{"formula": "monoclinic antimony triiodide", "xc": "r2SCAN+D4", "net spin moment [Bohr magnetons per atom]": 0.00}
{"formula": "Ni3Hf2Si", "sg": "P6_3/mmc", "xc": "r2SCAN meta-GGA", "net spin moment [Bohr magnetons per atom]": 0.00}
{"formula": "niobium arsenide", "sg": "P-6m2", "xc": "r2SCAN+rVV10", "net spin moment [Bohr magnetons per atom]": 0.00}
{"formula": "AlBiO3", "sg": "R3m", "xc": "HSE06+D3", "net spin moment [Bohr magnetons per atom]": 0.00}
{"formula": "chalcopyrite magnesium silicon nitride", "xc": "r2SCAN meta-GGA", "net spin moment [Bohr magnetons per atom]": 0.00}
{"formula": "MoK2O3F", "sg": "I4mm", "xc": "r2SCAN meta-GGA", "net spin moment [Bohr magnetons per atom]": 0.00}
{"formula": "ordered Rb0.25Li0.75F", "sg": "I-42m", "xc": "r2SCANh", "net spin moment [Bohr magnetons per atom]": 0.00}
{"formula": "lithium zinc silicate", "sg": "I-4", "xc": "r2SCAN+U", "net spin moment [Bohr magnetons per atom]": 0.00}
{"formula": "Ni2FeCl7", "sg": "P1", "xc": "r2SCAN+rVV10", "remark": "the magnetic order is undecided", "net spin moment [Bohr magnetons per atom]": 0.10}
{"formula": "CdNa2Cl4", "sg": "Pbam", "xc": "r2SCAN+rVV10", "net spin moment [Bohr magnetons per atom]": 0.00}
{"formula": "InTi2", "sg": "P-3m1", "xc": "r2SCAN meta-GGA", "net spin moment [Bohr magnetons per atom]": 0.27}
{"formula": "CsCl-type HgLa", "xc": "DFT (PBE)", "net spin moment [Bohr magnetons per atom]": 0.17}
{"formula": "Au4GdSi2", "sg": "Cmmm", "xc": "DFT (PBE)", "net spin moment [Bohr magnetons per atom]": 0.00}
{"formula": "BaFeO4", "sg": "I41/amd", "xc": "DFT (PBE)", "net spin moment [Bohr magnetons per atom]": 0.00}
{"formula": "As2O3", "sg": "Pnn2", "xc": "r2SCAN+D4", "net spin moment [Bohr magnetons per atom]": 0.00}
{"formula": "CeSc4Al5", "sg": "R-3m", "xc": "r2SCAN meta-GGA", "net spin moment [Bohr magnetons per atom]": 0.00}
{"formula": "Sn2NiLa6", "sg": "Immm", "xc": "r2SCAN meta-GGA", "net spin moment [Bohr magnetons per atom]": 0.00}
{"formula": "TaSbO4", "sg": "Pnna", "xc": "r2SCAN meta-GGA", "net spin moment [Bohr magnetons per atom]": 0.00}
{"formula": "NiCs3O4", "sg": "P2_1/m", "xc": "r2SCAN meta-GGA", "net spin moment [Bohr magnetons per atom]": 0.00}
{"formula": "AlFe3O6", "sg": "Ima2", "xc": "r2SCAN meta-GGA", "net spin moment [Bohr magnetons per atom]": 0.00}
{"formula": "K3Nb5O10", "sg": "C2", "xc": "DFT (PBEsol)", "net spin moment [Bohr magnetons per atom]": 0.00}
{"formula": "Cr5Fe3Co4S16", "sg": "P2", "xc": "r2SCAN meta-GGA", "net spin moment [Bohr magnetons per atom]": 0.43}
{"formula": "beta-mercuric chromate", "xc": "r2SCAN meta-GGA", "net spin moment [Bohr magnetons per atom]": 0.00}
{"formula": "PtTaB", "sg": "Cmcm", "xc": "DFT (PBE)", "net spin moment [Bohr magnetons per atom]": 0.00}